Calculated properties

hexagonal FeRhTa (P63/mmc); DFT-HSE06; theoretical band gap: 0.00 eV
Ba2CN2I2 (C2/m); DFT-PBEsol; hole mass (harmonic mean over directions): 1.140 m_e; shear modulus (Hill average): 9.15 GPa; Young's modulus (Hill average): 24.98 GPa; Poisson's ratio (Hill average): 0.364; longitudinal speed of sound in a polycrystal: 3.019 km/s
beta-MoB (Cmcm), +1% biaxial strain in the (010) plane; PET-OMat-S (machine-learned potential) (remark: without LO-TO splitting); top optical phonon: 608 cm-1
tetragonal CdZnCuMgSe4 (I-4), P = 6 GPa; DFT-r2SCAN; lowest optical phonon at the zone centre (negative if imaginary): 48.35 cm⁻¹
Ba4SbAs (P4/mmm); DFT-HSE06; lowest optical phonon at the zone centre (negative if imaginary): 40.19 cm⁻¹
CaLu2O4 (Cmcm); OFR2 (remark: doubtful: it includes the strain energy of another functional's geometry); energy of formation: -3.45 eV/atom
rhombohedral PtRh (R-3m); OFR2 (remark: doubtful); energy relative to the P4/mmm structure: 9.82 meV/atom
orthorhombic sodium nitrite (Imm2); PET-OMat-S (machine-learned potential); lowest optical phonon at the zone centre (negative if imaginary): 121.5 cm⁻¹
tetragonal ordered Si0.5Ge0.1Sn0.4 (I-4m2); DFT (LDA); lowest optical phonon at the zone centre (negative if imaginary): 59.06 cm⁻¹
trigonal Ag2LaSrP2 (P-3m1); rSCAN; density of states within about 0.2 eV of the Fermi level: 0.340 states/eV per atom
PdNiAuIn (Pmmm); DFT-HSE06; bulk modulus: 152 GPa
CoZn2 (P-3m1); DFT-PBEsol; density of states within about 0.2 eV of the Fermi level: 0.901 states/eV per atom; mean Fermi velocity: 2.897 10⁵ m/s; spin polarisation near the Fermi level: -55.75 %; largest spin moment on one atom: 1.259 μB